Computed values

With r2SCAN meta-GGA, we obtain for a (100)-oriented CuFeSb surface (P4/nmm, No. 129) (outermost layer CuFeSb, subsurface CuFeSb) a Δz of surface Fe (positive away from the slab center) of -0.23 Å, a Δz of surface Cu (positive away from the slab center) of -0.21 Å and a Δz of surface Sb (positive away from the slab center) of 0.18 Å. Calculations on a (001)-oriented OsNd2NaO6 surface (P2_1/c, No. 14) (outermost layer a half layer of Nd, subsurface O, O, O, NaOs, O, O, O, 2 Nd and O) with r2SCAN meta-GGA yield a Δz of surface Nd (positive away from the slab center) of -0.38 Å. Calculations on the (10-11) surface of Li3Ga2 (R-3m) (ending in Li over Ga, Li and Ga) with r2SCAN meta-GGA yield a Δz of surface Li (positive away from the slab center) of 0.47 Å. Calculations on a (010)-oriented UPt3Rb2S6 surface (Fmmm, No. 69) (outermost layer a half layer of Rb, subsurface Rb) with r2SCAN meta-GGA yield a Δz of surface Rb (positive away from the slab center) of -0.18 Å. With r2SCAN meta-GGA, we obtain for a (011)-oriented gamma-Y2Si2O7 surface (outermost layer YO, subsurface O) a Δz of surface Y (positive away from the slab center) of -0.20 Å and a Δz of surface O (positive away from the slab center) of 0.11 Å. With r2SCAN meta-GGA, we obtain for a (010)-oriented surface of high-pressure clinoenstatite (MgSiO3) (outermost layer MgO2, subsurface MgSi2O2) a Δz of surface Mg (positive away from the slab center) of -0.25 Å and a Δz of surface O (positive away from the slab center) of -0.01 Å. Calculations on the (10-10) surface of Mg4Nb2O9 (P-3c1) (ending in Mg2O2 over O) with r2SCAN meta-GGA yield a Δz of surface O (positive away from the slab center) of 0.01 Å and a Δz of surface Mg (positive away from the slab center) of -0.27 Å. With r2SCAN+U, we obtain for a (10-10)-oriented VSnMnF6 surface (P-31c, No. 163) (outermost layer a half layer of Sn2F4, subsurface MnV) a Δz of surface Sn (positive away from the slab center) of 0.04 Å. With r2SCAN+rVV10, we obtain for a (011)-oriented HgCs3Cl5 surface (Pnma, No. 62) (outermost layer Cl, subsurface Cl and Cs) a Δz of surface Cl (positive away from the slab center) of -0.49 Å. Calculations on a (110)-oriented SnSc3B surface (Pm-3m, No. 221) (outermost layer a half layer of Sc, subsurface ScSnB) with r2SCAN meta-GGA yield a Δz of surface Sc (positive away from the slab center) of -0.43 Å. Calculations on a (100)-oriented zinc-blende AlAs surface (outermost layer a half layer of Al, subsurface As) with r2SCAN meta-GGA yield a Δz of surface Al (positive away from the slab center) of -1.36 Å. With r2SCAN meta-GGA, we obtain for a (110)-oriented rock-salt CaS surface (Fm-3m, No. 225) (outermost layer a half layer of CaS, subsurface CaS) a Δz of surface Ca (positive away from the slab center) of -0.23 Å and a Δz of surface S (positive away from the slab center) of -0.05 Å. With r2SCAN+rVV10, we obtain for a (110)-oriented AlHg2CuTe4 surface (Pmn2_1, No. 31) (outermost layer CuTe, subsurface HgTe) a Δz of surface Te (positive away from the slab center) of 0.16 Å and a Δz of surface Cu (positive away from the slab center) of -0.73 Å. With r2SCAN meta-GGA, we obtain for a (110)-oriented PtRhMg2 surface (Fm-3m, No. 225) (outermost layer PtRhMg2, subsurface PtRhMg2) a Δz of surface Mg (positive away from the slab center) of 0.11 Å, a Δz of surface Rh (positive away from the slab center) of -0.13 Å and a Δz of surface Pt (positive away from the slab center) of -0.15 Å. Calculations on the (101) surface of LaNiO2 (P4/mmm) (ending in half a plane of O over LaNiO) with r2SCAN meta-GGA yield a Δz of surface O (positive away from the slab center) of -0.30 Å. With r2SCAN meta-GGA, we obtain for the (110) surface of Ba4Si23 (Pm-3n) (ending in half a plane of BaSi over Si) a Δz of surface Ba (positive away from the slab center) of -0.14 Å and a Δz of surface Si (positive away from the slab center) of 0.00 Å.